Calculated properties

With r²SCAN+rVV10, we obtain for GeSi11 in C2 a hole effective mass (harmonic mean over directions) of 0.212 m_e.
Calculations on a sheet of ZnSnBr6 (+1% biaxial strain in its plane) with PW91 (remark: doubtful) yield a hole effective mass (harmonic mean over directions) of 2.682 m_e.
With PBE, we obtain for a sheet of GeS (+1.2% biaxial strain in its plane) (remark: doubtful: it relaxed to a cell whose proportions differ from the given one's by over 8%) a hole effective mass (harmonic mean over directions) of 0.853 m_e, an E_strained − E_unstrained of 1.147 meV per atom and an average in-plane stress (tensile positive) of 0.529 N/m.
Experiment gives AlSb (F-43m) a hole mass of 0.4 m_e (mean value) and a Young's modulus of 83 GPa (polycrystal, 298 K). Experiment gives AlSb (zincblende, F-43m) a shear modulus of 31.1 GPa (isotropic polycrystal average). With PBEsol, we obtain for wurtzite AlSb a hole effective mass (harmonic mean over directions) of 0.211 m_e, a modulus of rigidity (Hill average) of 28.38 GPa, a Hill-averaged Young's modulus of 72.34 GPa, an elastic constant C11 of 95.66 GPa and an elastic constant C12 of 37.17 GPa.
Calculations on ordered W0.5Mo0.5SSe in P-6m2 with LDA (VWN) yield a hole effective mass (harmonic mean over directions) of 0.763 m_e.
With LDA, we obtain for GaIn2P3 in P3m1 (+1.5% [0001] uniaxial strain, lateral dimensions fixed) a hole effective mass (harmonic mean over directions) of 0.119 m_e.
With PBE, we obtain for NbTaO5 in P2_1/m (under biaxial strain of +0.8% in the (001) plane) a hole effective mass (harmonic mean over directions) of 2.367 m_e, an E_strained − E_unstrained of 1.196 meV per atom and a mean in-plane normal stress in the tension-positive convention of 1.918 GPa.
With PBE, we obtain for Ga2B3N3P2 in Cm (at 10 GPa) a hole effective mass (harmonic mean over directions) of 0.375 m_e.
With r²SCAN+rVV10, we obtain for SnBaS2 in P2_1/c ([010] axis strained uniaxially by +1%) a hole effective mass (harmonic mean over directions) of 0.487 m_e, an E_strained − E_unstrained of 0.421 meV per atom and a uniaxial stress (tension positive) of 0.459 GPa.
Calculations on Mg2GeO2S2 in Cm with LDA yield a hole effective mass (harmonic mean over directions) of 0.559 m_e.
With PBE+D3(BJ), we obtain for GaB3P4 in P-43m (remark: doubtful: the gap is so narrow that the bands may be inverted) a hole effective mass (harmonic mean over directions) of 0.240 m_e.
With r2SCAN, we obtain for brannerite-type Ti2ThO6 ([001] axis strained uniaxially by +2%) a hole effective mass (harmonic mean over directions) of 1.385 m_e, an E_strained − E_unstrained of 3.628 meV per atom and a uniaxial stress (tension positive) of 4.433 GPa.